Ag2CdSiTe4 (I-42m), (001)-oriented surface; r2SCAN+rVV10; surface energy 0.33 J/m2